DFT results

trigonal Cd$_3$Rh$_2$ [P$\bar{3}$m1] was studied in r2SCAN meta-GGA, where its calculated energy band gap equals 0.00 eV.

Within OFR2, orthorhombic Al$_2$Ta [Fddd] is found to have a N(E) within ~0.2 eV of E$_F$ of 0.961 states/eV per atom.

hexagonal Li$_2$NbS$_4$V [P$\bar{6}$m2] was studied in r2SCAN meta-GGA (remark: doubtful: the gap is so narrow that the bands may be inverted), where its electron band mass equals 0.86 m_e.

Within HSE06 hybrid DFT, Pd4Ag5 [Immm] is found to have a V/N of 16.4 Å³/atom.

Within r2SCAN meta-GGA, tetragonal As$_2$Cr$_3$O$_2$Sr$_2$ [I4/mmm] (non-spin-polarized) (remark: doubtful: it includes the strain energy of another functional's geometry) is found to have an energy difference ΔE relative to the ferromagnetically initialised solution of 952.8 meV per Cr atom.

Within r2SCAN meta-GGA, monoclinic O$_4$TiZr [C2/m] is found to have a directionally averaged hole effective mass (harmonic mean) of 2.684 m_e and a median optical transition energy E$_{med}$ of 7.363 eV.

Within r2SCAN+D3(BJ), monoclinic Mo$_3$S$_2$Se$_6$V [Pm] is found to have an E$_f$ of -0.82 eV/atom.

rhombohedral Sb$_4$Se$_3$ [R$\bar{3}$m] was studied in rev-vdW-DF2, where its lowest optical phonon frequency at Γ (imaginary shown as negative) equals 33.45 cm-1.

Within rev-vdW-DF2, As8Te3 [R-3m] is found to have a N(E) within ~0.4 eV of E$_F$ of 0.198 states/eV per atom.

Nb6Cr [C2/m] was studied in DFT (PBEsol), where its V/N equals 16.6 Å³/atom.

Within SOGGA, orthorhombic AsBa$_4$Cl$_5$ [Immm] is found to have a Θ$_D$ (elastic) of 185.5 K.

Within HSE06 hybrid DFT, hexagonal C$_3$In$_3$Ti [P6$_3$/mmc] (remark: doubtful: a missing or small moment may come from starting with too little spin, or none) is found to have a V/N of 15.3 Å³/atom.

orthorhombic Al$_4$Ga$_2$P$_3$Sb$_3$ [Pmm2] was studied in PET-MAD-S 1.6 (machine-learned potential), where its lowest optical phonon frequency at Γ (imaginary shown as negative) equals 47.94 cm-1.

Within DFT (PBEsol), hexagonal LaPbPd [P$\bar{6}$m2] is found to have a calculated energy band gap of 0.00 eV.

tetragonal AgFeGa$_2$Rh$_4$ [P4/mmm] was studied in PET-OMat-S (machine-learned potential), where its G$_H$ equals 61.42 GPa, its aggregate Young's modulus Y (VRH) equals 165.2 GPa, its elastic stiffness c11 equals 278.0 GPa, its elastic stiffness c12 equals 103.8 GPa, its elastic stiffness c13 equals 155.6 GPa and its elastic stiffness c33 equals 214.0 GPa.

Within SevenNet-l3i5 (machine-learned potential), hexagonal Co$_2$In$_3$Y$_3$ [P$\bar{6}$2m] is found to have an elastic stiffness c44 of 27.26 GPa, a Voigt-Reuss-Hill Poisson ratio ν$_{VRH}$ of 0.366, a polycrystalline longitudinal elastic wave velocity v$_l$ of 3.764 km/s, a transverse sound velocity v$_t$ of the polycrystalline aggregate of 1.728 km/s and a Θ$_D$ (elastic) of 206.2 K.

tetragonal Ag$_2$Pt$_5$V [I4/mmm] was studied in HSE06 hybrid DFT (remark: doubtful: it includes the strain energy of another functional's geometry), where its E$_f$ equals -0.27 eV/atom.

Ni3Au3Sn2 [Pm] was studied in DFT (PBEsol), where its E$_f$ equals -0.08 eV/atom.

Within DFT (PBEsol), hexagonal AgGaTi [P6$_3$/mmc] is found to have a N(E) within ~0.2 eV of E$_F$ of 0.886 states/eV per atom, a G$_H$ of 57.27 GPa, an aggregate Young's modulus Y (VRH) of 149.3 GPa, an elastic stiffness c11 of 232.1 GPa, an elastic stiffness c12 of 105.9 GPa and an elastic stiffness c13 of 75.80 GPa.

Within r2SCAN meta-GGA, monoclinic Bi2AlS4I [C2/m, monoclinic] (biaxially strained by -2% in the (001) plane) is found to have a median optical transition energy E$_{med}$ of 4.341 eV, an E$_{strain}$ of 5.691 meV atom⁻¹ and a mean in-plane normal stress in the tension-positive convention of -1.705 GPa.

trigonal AlCo$_3$Mn$_2$ [P$\bar{3}$m1] was studied in DFT (PBEsol), where its magnetization M equals 1.33 Bohr magnetons per atom.

orthorhombic ClGeH$_3$ [Cmc2$_1$] (at 1 GPa) was studied in r2SCAN+D3(BJ) (remark: doubtful), where its directionally averaged hole effective mass (harmonic mean) equals 1.215 m_e.

orthorhombic Mg$_4$Se$_5$Sn$_4$Te$_3$ [Cmm2] was studied in r2SCAN+rVV10, where its V/N equals 30.9 Å³/atom.

Within r2SCAN+rVV10, ZrSnTe4 [Cmc21] is found to have a calculated energy band gap of 0.34 eV.